compound & space group & system & functional & remark & EA [eV] & experiment \\
\hline
(001)-oriented NaCl-type lithium iodide surface & - & 14.8 Å film & LAK & - & 1.09 & LiI (Fm-3m): electron affinity = 1.4 eV \\
(110)-oriented ferroelectric sodium nitrite surface & - & 9.1 Å film & DFT (r2SCAN) & - & 3.13 & - \\
GeS2 (germanium disulphide) & P4_2/nmc, No. 137 & ultrathin sheet, 3 layers & PBEsol+D3 & - & 4.50 & - \\
(11-20)-oriented ordered CdSe0.5Te0.5 surface & R3m, No. 160 & 6.8 Å film & HSE06@PBE & - & 3.87 & - \\
(11-20)-oriented ordered Ge0.25Si0.75 surface & R3m, No. 160 & 3.9 Å film, hydrogen-capped & DFT-PBEsol & - & 2.97 & - \\
ordered Zr0.5Ti0.5PCl & - & Bi replacing Ti (BiTi) in a sheet, 1 in 6 & r²SCAN+D3(BJ) & doubtful & 5.59 & - \\
ZnCdO2 & - & (110) film, about 9 Å thick ({100} on the underlying cubic axes), with Sr for the outermost Cd & HSE03 & - & 1.97 & - \\
Cs2TiCl6 & Fm-3m & (111) surface, 5.9 Å film & DFT-PBE & - & 4.24 & - \\
(11-20)-oriented Si2CGe surface & P3m1, No. 156 & 6.9 Å film & PBEsol+D3(BJ) & - & 4.35 & - \\
ordered Sn0.75Si0.25SSe & - & ultrathin sheet & HSE06@PBE & doubtful & 5.49 & - \\
(10-10)-oriented wurtzite cadmium(II) selenide surface & P6_3mc, No. 186 & 7.4 Å film & DFT (r2SCAN) & - & 4.17 & CdSe (wurtzite, P63mc): electron affinity = 4.95 eV (300 K) \\
K2PtCl6-type rubidium hexachlorotitanate(IV) & - & (111) facet, 11.8 Å film & DFT-PBE & - & 4.48 & - \\